First-principles data

r2SCAN predicts that InAuCa (space group P6̄m2) has a nearest neighbours (Au–In) of 2.76 Å and a nearest neighbours (Ca–Au) of 3.32 Å.
r2SCAN predicts that NpSc₂K₂O₆ (space group C2/m) has an energy above hull of 56 meV/atom, a cohesive energy of 5.98 eV/atom, a density of 4.71 g/cm³ and a formation energy with spin-orbit coupling of -3.150 eV/atom.
r2SCAN predicts that TiCe₂Ca₃P₆ (space group C2/m) has a hole mass (along a) of 0.81 m_e, a hole mass (along b) of 0.81 m_e and a hole mass (normal to the ab plane) of 1.3 m_e.
r2SCAN predicts that TcRb₂O₄ (space group Pnma) has a hole mass (along b) of 3.0 m_e, a hole mass (along c) of 6.5 m_e and a hole mass (along a) of 13 m_e.